DFT results

1. Ta3BiO9 (No. 11): DFT (r2SCAN) (remark: has imaginary modes; without LO-TO splitting) ω_max(Γ) 961 cm^-1
2. ordered SnTe0.2Se0.8 (No. 12), holes in the valence band: HSE06 + spin-orbit coupling Seebeck coefficient at 900 K and a carrier concentration of 1e+18 cm⁻³ 6 uV/K, Seebeck coefficient at 900 K and a carrier concentration of 1e+19 cm⁻³ 46 uV/K, Seebeck coefficient at 900 K and a carrier concentration of 1e+20 cm⁻³ 157 uV/K, Seebeck coefficient at 900 K and a carrier concentration of 1e+21 cm⁻³ 86 uV/K
3. Sr3Al2MoO9 (P-3m1): DFT (r2SCAN) strongest infrared line wavenumber 301 cm^-1, integrated IR intensity (strongest peak) 4298 km/mol, total intensity of the IR-active modes 17134 km/mol, highest polar longitudinal optical phonon frequency 828 cm^-1
4. SnBeCu2Te4 (No. 82), holes in the valence band: r2SCAN + spin-orbit coupling (remark: The undoped crystal's own electrons and holes change the coefficient by 10 μV/K or more up to 10¹⁸ per cm³ at 300 K, up to 10¹⁹ at 600 K and up to 10²⁰ at 900 K, and the second set's often at heavier doping and lower temperature too. Those values, of which some even have their sign reversed, hang on the gap, and on giving electrons and holes the same relaxation time. r2SCAN usually makes a gap too narrow. HSE06 gives these bands a gap of 0.57 eV) Seebeck coefficient at 600 K and a carrier concentration of 1e+18 cm⁻³ -39 uV/K, Seebeck coefficient at 600 K and a carrier concentration of 1e+19 cm⁻³ 79 uV/K, Seebeck coefficient at 600 K and a carrier concentration of 1e+20 cm⁻³ 164 uV/K, Seebeck coefficient at 600 K and a carrier concentration of 1e+21 cm⁻³ 68 uV/K
5. Ni4TiZr2Sb4 (No. 121): r2SCAN + spin-orbit coupling (remark: The undoped crystal's own electrons and holes change the coefficient by 10 μV/K or more up to 10¹⁸ per cm³ at 600 K and up to 10¹⁹ at 900 K, and the second set's often at heavier doping and lower temperature too. Those values, of which some even have their sign reversed, hang on the gap, and on giving electrons and holes the same relaxation time. HSE06 gives these bands a gap of 0.69 eV) intrinsic σ/τ at 300 K 2.2e-05 ×10¹⁸ per Ω m s, intrinsic σ/τ at 600 K 0.025 ×10¹⁸ per Ω m s, intrinsic σ/τ at 900 K 0.35 ×10¹⁸ per Ω m s
6. titanyl sulfate (No. 15): DFT (r2SCAN) total intensity of the IR-active modes 11739 km/mol, highest polar longitudinal optical phonon frequency 1326 cm^-1
7. La2BaSe4 (No. 122), conduction electrons: r2SCAN + spin-orbit coupling Seebeck coefficient at 900 K and a carrier concentration of 1e+18 cm⁻³ -760 uV/K, Seebeck coefficient at 900 K and a carrier concentration of 1e+19 cm⁻³ -562 uV/K, Seebeck coefficient at 900 K and a carrier concentration of 1e+20 cm⁻³ -367 uV/K, Seebeck coefficient at 900 K and a carrier concentration of 1e+21 cm⁻³ -190 uV/K
8. wurtzite Ge0.5Si0.5: DFT (r2SCAN) per-axis rms displacement of Ge atoms from equilibrium at 0 K 0.040 Å, per-axis rms displacement of Si atoms from equilibrium at 0 K 0.048 Å
9. Ti3GeO (No. 63): DFT (r2SCAN) superconducting Tc for a Coulomb pseudopotential of 0.10 2.0 K, superconducting Tc for a Coulomb pseudopotential of 0.16 0.41 K
10. T′-lanthanum cuprate: DFT (r2SCAN) percent change in lattice parameter a per 1% change in volume 0.28, per cent change in c-axis length for a unit-cell volume change of 1 per cent 0.44
11. PdSr (No. 63), conduction electrons: r2SCAN + spin-orbit coupling (remark: The undoped crystal's own electrons and holes change the coefficient by 10 μV/K or more up to 10²⁰ per cm³ at 300 K, up to 10²¹ at 600 K and up to 10²¹ at 900 K, and the second set's often at heavier doping and lower temperature too. Those values hang on the overlap, and on giving electrons and holes the same relaxation time) largest ratio of power factor to scattering time at 300 K 15 ×10¹⁰ W/(m K² s), largest ratio of power factor to scattering time at 600 K 28 ×10¹⁰ W/(m K² s), largest ratio of power factor to scattering time at 900 K 36 ×10¹⁰ W/(m K² s)
12. TmP (Fm-3m): r2SCAN + spin-orbit coupling (remark: The undoped crystal's own electrons and holes change the coefficient by 10 μV/K or more up to 10²¹ per cm³ at 300 K, up to 10²¹ at 600 K and up to 10²¹ at 900 K, and the second set's often at heavier doping and lower temperature too. Those values, of which some even have their sign reversed, hang on the overlap, and on giving electrons and holes the same relaxation time. r2SCAN can close a real gap. In the DFT code and without spin-orbit coupling, HSE06 gives these bands no gap) intrinsic carrier concentration at 300 K 3.5e+20 cm^-3, intrinsic carrier concentration at 600 K 3.6e+20 cm^-3, intrinsic carrier concentration at 900 K 3.9e+20 cm^-3
13. AlNaGe (No. 129): r2SCAN + spin-orbit coupling (remark: The undoped crystal's own electrons and holes change the coefficient by 10 μV/K or more up to 10²⁰ per cm³ at 300 K, up to 10²¹ at 600 K and up to 10²¹ at 900 K, and the second set's often at heavier doping and lower temperature too. Those values hang on the overlap, and on giving electrons and holes the same relaxation time. r2SCAN can close a real gap. HSE06 gives these bands no gap) intrinsic carrier concentration at 300 K 1.5e+20 cm^-3, intrinsic carrier concentration at 600 K 2e+20 cm^-3, intrinsic carrier concentration at 900 K 2.6e+20 cm^-3
14. CuAgSbO4 (No. 74): DFT (r2SCAN) average self-force constant of Ag 76 N/m, average self-force constant of Cu 188 N/m, average self-force constant of Sb 503 N/m, average self-force constant of O 204 N/m
15. Mn2BaO3 (No. 71), at 600 kelvin: r2SCAN+U wavenumber below which modes carry 50% of the heat in a polycrystal with 100 nm grains 79 cm^-1, wavenumber below which modes carry 90% of the heat in a polycrystal with 100 nm grains 309 cm^-1
16. magnesium hexafluoroantimonate (No. 2): r2SCAN and r2SCAN+rVV10 highest polar longitudinal optical phonon frequency 729 cm^-1